DFT results

diffusion of the pair of substitutional Ge and a vacancy on Si sites along the Σ5 (310)[001] symmetric tilt grain boundary in diamond-cubic Si, charge state q = 0
functional: DFT-HSE06
remark: not checked against measurements; not relaxed in its magnetic state
migration barrier (along [001]): 2.69 eV
migration barrier in the easiest direction minus the bulk's: 1.97 eV
migration barrier in the easiest direction minus the bulk's, plus the segregation energy: 0.15 eV

elementary step CoF₂* + * → CoF* + F* on Co(0001)
functional: harmonic transition-state theory on optB88-vdW//rev-vdW-DF2
remark: the same calculation in rev-vdW-DF2 missed its lab check on barriers
log10 of the forward rate constant in s⁻¹ (200 °C): 8.8
log10 of the forward rate constant in s⁻¹ (300 °C): 9.7
log10 of the forward rate constant in s⁻¹ (400 °C): 10.2
log10 of the backward rate constant in s⁻¹ (300 °C, per site at unit coverages): 9.0

reaction AlH2(Cp)* → AlH2* + (Cp)* on Al-terminated Al3Ti(110)
functional: RPBE//rev-vdW-DF2
remark: this method puts whole depositions too far uphill
reaction energy (each species adsorbed separately): 0.45 eV

an extra Al atom in amorphous GeO2, Fermi level at mid-gap
functional: r2SCAN+rVV10 on r2SCAN geometries
remark: not checked against measurements; a learned potential made the glass
most stable charge state: 1 e

clean W(110) surface, HfCl4 adsorbed on a full inhibitor layer of butylamine (bound by BuNH2 → C4H10N* + ½ H2; 6.1 per nm²), surface cell area 1.48 nm²
functional: optB88-vdW//r2SCAN+rVV10
remark: not checked against measurements
molecular adsorption energy (negative if bound): -0.46 eV

methylated a-SiO₂ representing SiOCH, with surface densities of 2.8 nm⁻² for Si-CH₃ and 1.4 nm⁻² for OH, reaction OH* + BuPO3H2 → O2P(OH)Bu* + H2O (BuPO3H2 = butylphosphonic acid), surface cell area 1.45 nm²
functional: r2SCAN+rVV10
remark: one patch of a glass that a learned potential made; the slab may have a lower form
Bader charge of the reacting Si atom at the transition state: 3.36 e
Bader charge of the reacting H atom at the transition state: 0.66 e

amorphous Si₃N₄ surface with 4.3 NH₂ nm⁻² and 4.3 NH nm⁻², reaction [C6H3N3]H* + RuO4 → [C6H3N3]ORuO2(OH)* at a full inhibitor layer of benzotriazole (bound by benzotriazole + NH2* → C6H4N3* + NH3; 3.4 per nm²), at a gas pressure of 10 Pa, in a 1.16 nm² simulation cell
functional: transition-state theory on r2SCAN+rVV10
remark: not checked against measurements; its edge-sharing tetrahedra may be unusually reactive; one patch of a glass that a learned potential made; the slab has a lower form; with estimated vibrations
Arrhenius activation energy of the reaction from the adsorbed state (250 °C): 0.95 eV
log10 of the prefactor of the reaction from the adsorbed state in s⁻¹ (250 °C): 11.8
log10 of the rate constant of the reaction from the adsorbed state in s⁻¹ (250 °C): 2.7
log10 of the reverse rate constant in s⁻¹ (250 °C): -5.0
log10 of the reaction probability per collision (250 °C): -6.8

gas-phase reaction [Y(vinyl)3]2 → 2 Y(vinyl)3
functional: a collision-limit estimate on PBE0-D3(BJ)
remark: not checked against measurements
log10 of an upper bound on the high-pressure rate constant in s⁻¹ (200 °C): -1.9
log10 of an upper bound on the high-pressure rate constant in s⁻¹ (300 °C): 1.9
log10 of an upper bound on the high-pressure rate constant in s⁻¹ (400 °C): 4.5

amorphous InGaZnO4, In atom (bonded to 6 O; 3.70 Å from the defect) at interstitial H (charge -1; as H on metal; nearest metals In at 1.8 Å, Zn at 2.0 Å, Ga at 2.9 Å, Ga at 3.0 Å and Ga at 3.2 Å)
functional: HSE06 on r2SCAN geometries
remark: such values missed their lab check, which had only other elements; a learned potential made the glass; usually not the lowest form at this charge; includes a lasting rearrangement of the glass
quadrupole coupling C_Q of ¹¹⁵In: -148 MHz

Ta4 cluster adsorbed on monolayer WS₂, most stable configuration found, no reaction with the surface
functional: r2SCAN+rVV10
remark: this method missed its lab check; a much lower form may have been missed; rests on an intact structure that is metastable against reacting with the surface; the program warned about an electronic state
energy to split into adsorbed clusters of 2 and 2 atoms: 6.29 eV

amorphous multicomponent oxide with In, Ga and Zn cations in a mole ratio of 4:2:3, Zn atom (bonded to 4 O at 1.90 to 2.09 Å), pristine, quenched model 5
functional: LAK on r2SCAN geometries
remark: such values missed their lab check; a learned potential made the glass
quadrupole coupling C_Q of ⁶⁷Zn: -32.7 MHz

bare (001) surface of C54-TiSi₂, surface Ti atom (bonded to 8 Si, and to O of the adsorbate; 0.1 Å above the adsorbate-free surface's top heavy atom; one of 2 alike) beside intact adsorbed MoO2Cl2, 0.64 nm⁻² coverage
functional: RPBE ΔSCF on r2SCAN+rVV10 geometries
remark: its lab check passed, but had no case like this; the thin slab distorts; the surface is metastable, as it has a lower form; partly dissociated, with a bond stretched by over 18%; at best metastable, as a reacted form is lower
core-level Ti 2p3/2 binding-energy shift (relative to the substrate's own line): 0.76 eV

the gas-phase ion-pair formation e⁻ + Se(iPr)2 → Se(iPr)⁻ + iPr⁺ + e⁻
functional: r2SCAN-D4//ωB97X-D3(BJ)
remark: not checked against measurements
thermochemical threshold energy at 0 K: 7.92 eV

the gas-phase dissociative electron attachment e⁻ + InMe(OSiH3) → In(OSiH3) + CH3⁻
functional: r2SCAN-D4//ωB97X-D3(BJ)
remark: not checked against measurements
thermochemical threshold energy at 0 K: 0.66 eV

gaseous POBr2, name: dibromooxophosphorus
functional: ωB97M-V//ωB97X-D3(BJ)
Br 4p share of the orbital emptied by vertical ionization: 38 %
P 3p share of the orbital emptied by vertical ionization: 21 %
O 2p share of the orbital emptied by vertical ionization: 20 %
P 3s share of the orbital emptied by vertical ionization: 17 %
share of the orbital emptied by vertical ionization that lies outside the free atoms' occupied shells: 4 %
root-mean-square radius of the orbital emptied by vertical ionization: 2.0 Å

process SnHI₃(g) + e⁻ → SnI₃(g) + H⁺(g) + 2e⁻
functional: PBE0-D3(BJ)//ωB97X-D3(BJ)
remark: not checked against measurements
thermochemical threshold energy at 0 K: 16.16 eV